Computed values

Task: estimate the r2SCAN+rVV10 result for C7H2AgI3O2 [P21/c].
Answer: V$_{zz}$(Ag) -10.7 ×10²¹ V/m² and Ag quadrupolar asymmetry parameter η$_{Q}$ 0.48

Task: estimate the r2SCAN+U result for NiPdGaF$_{6}$ [#15].
Answer: V$_{zz}$(Ni) 1.42 ×10²¹ V/m², Ni quadrupolar asymmetry parameter η$_{Q}$ 0.15, Ni quadrupolar coupling constant C$_{Q}$ (absolute value) 5.57 MHz, highest-frequency Ni NQR line 2.79 MHz, V$_{zz}$(Ga) -3.94 ×10²¹ V/m² and Ga quadrupolar asymmetry parameter η$_{Q}$ 0.46

Task: estimate the DFT (r2SCAN) result for Sc$_{6}$HfIn [#123].
Answer: V$_{zz}$(Hf) 0.46 ×10²¹ V/m², Hf quadrupolar asymmetry parameter η$_{Q}$ 0.00, Hf quadrupolar coupling constant C$_{Q}$ (absolute value) 37.4 MHz, highest-frequency Hf NQR line 8.02 MHz, V$_{zz}$(In) 6.54 ×10²¹ V/m² and In quadrupolar asymmetry parameter η$_{Q}$ 0.00

Q: What does DFT (r2SCAN) give for PdCu$_{2}$Ag [#123]?
A: The V$_{zz}$(Pd) is 0.77 ×10²¹ V/m², the Pd quadrupolar asymmetry parameter η$_{Q}$ is 0.00, the Pd quadrupolar coupling constant C$_{Q}$ (absolute value) is 12.4 MHz, the highest-frequency Pd NQR line is 3.71 MHz, the V$_{zz}$(Cu) is 2.07 ×10²¹ V/m² and the Cu quadrupolar asymmetry parameter η$_{Q}$ is 0.22.

Q: What does r2SCAN+rVV10 give for Sr8SbP4 [C2/m]?
A: The V$_{zz}$(Sb) is -18.6 ×10²¹ V/m², the Sb quadrupolar asymmetry parameter η$_{Q}$ is 0.21, the Sb quadrupolar coupling constant C$_{Q}$ (absolute value) is 244 MHz and the highest-frequency Sb NQR line is 72.6 MHz.

Task: estimate the r2SCAN+rVV10 result for La$_{4}$SbAs$_{2}$S [#74].
Answer: V$_{zz}$(Sb) 1.23 ×10²¹ V/m², Sb quadrupolar asymmetry parameter η$_{Q}$ 0.79, Sb quadrupolar coupling constant C$_{Q}$ (absolute value) 16.2 MHz, highest-frequency Sb NQR line 4.43 MHz, V$_{zz}$(S) 0.81 ×10²¹ V/m² and S quadrupolar asymmetry parameter η$_{Q}$ 0.63

Q: What does DFT (r2SCAN) give for TiFeCo$_{2}$ [#123]?
A: The V$_{zz}$(Ti) is -0.08 ×10²¹ V/m², the Ti quadrupolar asymmetry parameter η$_{Q}$ is 0.00, the Ti quadrupolar coupling constant C$_{Q}$ (absolute value) is 0.493 MHz, the highest-frequency Ti NQR line is 0.106 MHz, the V$_{zz}$(Fe) is 1.40 ×10²¹ V/m² and the Fe quadrupolar asymmetry parameter η$_{Q}$ is 0.00.

Q: What does DFT (r2SCAN) give for ScZrC [#14]?
A: The V$_{zz}$(Sc) is 0.69 ×10²¹ V/m², the Sc quadrupolar asymmetry parameter η$_{Q}$ is 0.78, the Sc quadrupolar coupling constant C$_{Q}$ (absolute value) is 3.65 MHz, the highest-frequency Sc NQR line is 0.732 MHz, the V$_{zz}$(Zr) is -2.10 ×10²¹ V/m² and the Zr quadrupolar asymmetry parameter η$_{Q}$ is 0.49.

Q: What does DFT (r2SCAN) give for NaAgSe [#62]?
A: The V$_{zz}$(Na) is -0.072 ×10²¹ V/m², the Na quadrupolar asymmetry parameter η$_{Q}$ is 0.34, the Na quadrupolar coupling constant C$_{Q}$ (absolute value) is 0.181 MHz, the highest-frequency Na NQR line is 0.092 MHz, the V$_{zz}$(Ag) is -2.05 ×10²¹ V/m² and the Ag quadrupolar asymmetry parameter η$_{Q}$ is 0.49.

Q: What does DFT (r2SCAN) give for LiPt [#187]?
A: The V$_{zz}$(Li) is -0.23 ×10²¹ V/m², the Li quadrupolar asymmetry parameter η$_{Q}$ is 0.00, the Li quadrupolar coupling constant C$_{Q}$ (absolute value) is 0.224 MHz and the highest-frequency Li NQR line is 0.112 MHz.

Task: estimate the DFT (r2SCAN) result for BaMg$_{5}$Ag$_{2}$ [#71].
Answer: V$_{zz}$(Ba) 7.01 ×10²¹ V/m², Ba quadrupolar asymmetry parameter η$_{Q}$ 0.13, Ba quadrupolar coupling constant C$_{Q}$ (absolute value) 40.0 MHz, highest-frequency Ba NQR line 20.1 MHz, V$_{zz}$(Ag) -2.80 ×10²¹ V/m² and Ag quadrupolar asymmetry parameter η$_{Q}$ 0.61

Task: estimate the DFT (r2SCAN) result for Li3AgNp2S6 [C2/m].
Answer: V$_{zz}$(Ag) 2.95 ×10²¹ V/m² and Ag quadrupolar asymmetry parameter η$_{Q}$ 0.16

Task: estimate the r2SCAN+U result for cobalt(III) phosphate [#63].
Answer: V$_{zz}$(Co) 11.2 ×10²¹ V/m², Co quadrupolar asymmetry parameter η$_{Q}$ 0.19, Co quadrupolar coupling constant C$_{Q}$ (absolute value) 113 MHz, highest-frequency Co NQR line 24.2 MHz, V$_{zz}$(P) 0.40 ×10²¹ V/m² and P quadrupolar asymmetry parameter η$_{Q}$ 0.36

Q: What does r2SCAN+rVV10 give for CmBr$_{2}$F [#160]?
A: The V$_{zz}$(F) is -6.07 ×10²¹ V/m² and the F quadrupolar asymmetry parameter η$_{Q}$ is 0.00.

Task: estimate the DFT (r2SCAN) result for YAuOTe [Cmme].
Answer: V$_{zz}$(Y) 8.73 ×10²¹ V/m², Y quadrupolar asymmetry parameter η$_{Q}$ 0.23, V$_{zz}$(O) -0.38 ×10²¹ V/m², O quadrupolar asymmetry parameter η$_{Q}$ 0.61, O quadrupolar coupling constant C$_{Q}$ (absolute value) 0.234 MHz and highest-frequency O NQR line 0.066 MHz

Task: estimate the r2SCAN+rVV10 result for Cs$_{2}$K$_{3}$NpS$_{6}$ [#12].
Answer: V$_{zz}$(Cs) 9.66 ×10²¹ V/m², Cs quadrupolar asymmetry parameter η$_{Q}$ 0.07, Cs quadrupolar coupling constant C$_{Q}$ (absolute value) 0.801 MHz and highest-frequency Cs NQR line 0.172 MHz

Task: estimate the r2SCAN+rVV10 result for LaAsTe [#129].
Answer: V$_{zz}$(La) 3.45 ×10²¹ V/m², La quadrupolar asymmetry parameter η$_{Q}$ 0.00, La quadrupolar coupling constant C$_{Q}$ (absolute value) 17.2 MHz, highest-frequency La NQR line 3.69 MHz, V$_{zz}$(As) -34.9 ×10²¹ V/m² and As quadrupolar asymmetry parameter η$_{Q}$ 0.00

Task: estimate the DFT (r2SCAN) result for BaCa$_{3}$Zn$_{2}$ [#99].
Answer: V$_{zz}$(Ba) -8.70 ×10²¹ V/m², Ba quadrupolar asymmetry parameter η$_{Q}$ 0.00, Ba quadrupolar coupling constant C$_{Q}$ (absolute value) 49.6 MHz and highest-frequency Ba NQR line 24.8 MHz

Q: What does DFT (r2SCAN) give for LuCoSn [Pnma]?
A: The V$_{zz}$(Lu) is -9.19 ×10²¹ V/m², the Lu quadrupolar asymmetry parameter η$_{Q}$ is 0.49, the Lu quadrupolar coupling constant C$_{Q}$ (absolute value) is 775 MHz, the highest-frequency Lu NQR line is 162 MHz, the V$_{zz}$(Co) is 4.13 ×10²¹ V/m² and the Co quadrupolar asymmetry parameter η$_{Q}$ is 0.61.

Task: estimate the DFT (r2SCAN) result for Sr$_{2}$CrPt$_{3}$As$_{4}$ [#115].
Answer: V$_{zz}$(Sr) 1.04 ×10²¹ V/m², Sr quadrupolar asymmetry parameter η$_{Q}$ 0.42, Sr quadrupolar coupling constant C$_{Q}$ (absolute value) 7.68 MHz, highest-frequency Sr NQR line 1.26 MHz, V$_{zz}$(Cr) -1.42 ×10²¹ V/m² and Cr quadrupolar asymmetry parameter η$_{Q}$ 0.94

Task: estimate the DFT (r2SCAN) result for Pb$_{2}$(BO$_{3}$)Br [#150].
Answer: V$_{zz}$(Pb) -26.6 ×10²¹ V/m², Pb quadrupolar asymmetry parameter η$_{Q}$ 0.00, V$_{zz}$(B) 2.66 ×10²¹ V/m², B quadrupolar asymmetry parameter η$_{Q}$ 0.00, B quadrupolar coupling constant C$_{Q}$ (absolute value) 2.61 MHz and highest-frequency B NQR line 1.31 MHz

Q: What does DFT (r2SCAN) give for BaPt4Ga2 [P42/mnm]?
A: The V$_{zz}$(Ba) is 4.44 ×10²¹ V/m², the Ba quadrupolar asymmetry parameter η$_{Q}$ is 0.77, the Ba quadrupolar coupling constant C$_{Q}$ (absolute value) is 25.3 MHz, the highest-frequency Ba NQR line is 13.9 MHz, the V$_{zz}$(Ga) is 10.6 ×10²¹ V/m² and the Ga quadrupolar asymmetry parameter η$_{Q}$ is 0.29.

Task: estimate the r2SCAN+rVV10 result for Ag$_{2}$Hg$_{7}$P$_{8}$I$_{6}$ [#12].
Answer: V$_{zz}$(Ag) -3.78 ×10²¹ V/m² and Ag quadrupolar asymmetry parameter η$_{Q}$ 0.51

Q: What does DFT (r2SCAN) give for CsCO2N6 [P21/c]?
A: The V$_{zz}$(Cs) is -6.60 ×10²¹ V/m², the Cs quadrupolar asymmetry parameter η$_{Q}$ is 0.50, the Cs quadrupolar coupling constant C$_{Q}$ (absolute value) is 0.547 MHz, the highest-frequency Cs NQR line is 0.114 MHz, the V$_{zz}$(C) is -1.46 ×10²¹ V/m² and the C quadrupolar asymmetry parameter η$_{Q}$ is 0.49.